When orthorhombic ClO2Rb (No. 63) (+5.4% [001]/[100] shear strain) is calculated with PBE0, the calculated bandgap energy is 5.00 eV.
We ran DFT-HSE06 on tetragonal CaO4Ru (No. 88) ((001)-plane biaxial strain: -0.5%) and found that its calculated bandgap energy is 2.04 eV.